Formula & Symmetry & Case & Functional & Average nearest-neighbor distance around Ta (CN = 8) [Å] \\
\hline
TaWMo$_{4}$ & Cmme & superlattice with a 2 + 2 repeat & r2SCAN & 2.774 \\